According to r2SCAN+D3(BJ), a 2D sheet of TaSe2H (space group R3m, #160) (layer count 1) has a valence band maximum below the vacuum level of 6.40 eV. At the HISS level, the (010) surface of SrAuSbSe3 (space group P2_1/m, #11) (d_slab = 8.0 Å) shows a valence band maximum below the vacuum level of 5.51 eV.